compound & case & functional & remark & highest power factor over relaxation time (300 K) [×10¹⁰ W/(m K² s)] & highest power factor over relaxation time (600 K) [×10¹⁰ W/(m K² s)] & highest power factor over relaxation time (900 K) [×10¹⁰ W/(m K² s)] \\
\hline
orthorhombic CeSrO3 & electrons as charge carriers & r2SCAN+SOC & The electrons are so heavy that they may hop rather than move in bands, which the calculation assumes & 1.3 & 1.6 & 2.4 \\